1. gas-phase dissociative electron attachment e⁻ + ZnCpCl → ZnCl⁻ + Cp: PBE0-D3(BJ)//ωB97X-D3(BJ) (remark: not checked against measurements) thermochemical reaction threshold ΔE(0 K) 0.75 eV
2. GeI3⁺ formation from gas-phase GeBrI3 (e⁻ + GeBrI3 → GeI3⁺ + Br + 2e⁻): r²SCAN-D4//ωB97X-D3(BJ) (remark: not checked against measurements) thermochemical reaction threshold ΔE(0 K) 10.51 eV
3. gas-phase dissociative ionization e⁻ + Ga(EtCp)Me2 → GaMe2⁺ + EtCp + 2 e⁻: B2GP-PLYP-D3(BJ)//ωB97X-D3(BJ) (remark: not checked against measurements) thermochemical reaction threshold ΔE(0 K) 8.91 eV
4. gas-phase electron-impact dissociative ionization Mn(OH)2 + e⁻ → OH⁺ + Mn(OH) + 2e⁻: CCSD(T)//ωB97X-D3(BJ) (remark: not checked against measurements) thermochemical reaction threshold ΔE(0 K) 17.35 eV
5. gas-phase dissociative electron attachment e⁻ + isoprene → CH2CHCCH2 + CH3⁻, parent molecule: 2-methyl-1,3-butadiene: B2GP-PLYP-D3(BJ)//ωB97X-D3(BJ) (remark: not checked against measurements) thermochemical reaction threshold ΔE(0 K) 3.86 eV
6. the gas-phase ion-pair formation e⁻ + InH2F → InH2⁺ + F⁻ + e⁻: ωB97M-V//ωB97X-D3(BJ) (remark: not checked against measurements) thermochemical reaction threshold ΔE(0 K) 8.42 eV
7. gas-phase dissociative ionization e⁻ + SiH3(SiMe3) → SiH2(SiMe3)⁺ + H + 2 e⁻: B2GP-PLYP-D3(BJ)//ωB97X-D3(BJ) (remark: not checked against measurements) thermochemical reaction threshold ΔE(0 K) 10.67 eV
8. the gas-phase dissociative ionization e⁻ + GeCl(NH2) → Ge(NH2) + Cl⁺ + 2 e⁻: B2GP-PLYP-D3(BJ)//ωB97X-D3(BJ) (remark: not checked against measurements) thermochemical reaction threshold ΔE(0 K) 17.04 eV
9. gas-phase dissociative ionization e⁻ + SiH(NMe2) → Si(NMe2) + H⁺ + 2 e⁻: ωB97M-V//ωB97X-D3(BJ) (remark: not checked against measurements) thermochemical reaction threshold ΔE(0 K) 16.71 eV
10. the gas-phase dissociative ionization e⁻ + AlCl3(thf) → AlCl2(thf) + Cl⁺ + 2 e⁻, thf: tetrahydrofuran: B2GP-PLYP-D3(BJ)//ωB97X-D3(BJ) (remark: not checked against measurements) thermochemical reaction threshold ΔE(0 K) 18.24 eV
11. the gas-phase dissociative electron attachment e⁻ + InClI → InI + Cl⁻: ωB97M-V//ωB97X-D3(BJ) (remark: not checked against measurements) thermochemical reaction threshold ΔE(0 K) -1.54 eV
12. the gas-phase dissociative electron attachment e⁻ + SiPhCl3 → SiCl3⁻ + Ph: PBE0-D3(BJ)//ωB97X-D3(BJ) (remark: not checked against measurements) thermochemical reaction threshold ΔE(0 K) 1.42 eV